r2SCAN+rVV10 predicts that a substrate-free Hf0.5Zr0.5O2 film 6 cation layers thick, cut parallel to the (100) plane of the antipolar Pbca crystal (indexed on a 10.0 × 5.2 × 5.1 Å cell, Hf and Zr in alternate planes, with 3 H2O taken up on each face per 27 Å² cell) (remark: not checked against measurements; some molecules are loosely bound and turn easily; sensitive to the arrangement of H) has an avg. O bond length (O CN = 4, lower-E_vac side) of 2.17 Å, an average Bader charge of 4-fold cation-coordinated oxygen at the lower-vacuum-level surface of -1.34 e, an average bond length d of OH with 1 cation neighbor on the lower-vacuum-level side of 2.02 Å, an average Bader charge q(OH) at sites with 1 nearest-neighbour cation on the face of lower vacuum level of -0.66 e, a ⟨d(OH–cation)⟩ for OH shared by 2 cations (lower-vacuum-level surface) of 2.15 Å and an average Bader charge of OH bridging 2 cations on the termination with the lower vacuum level of -0.68 e.